| Compound | Symmetry | Case | Theory | Electronic density of states near the Fermi level (within about 0.4 eV) [states/eV per atom] | Spin polarization near the Fermi level [%] | Maximum site-projected spin moment [μ_B] | Strain energy Es [meV per atom] | Average in-plane stress (tensile positive) [GPa] |
|---|---|---|---|---|---|---|---|---|
| Al8Co2TaTi | Imm2 | +1% biaxial strain parallel to (001) | DFT-PBEsol | 0.679 | 0.73 | 0.196 | 2.035 | 2.279 |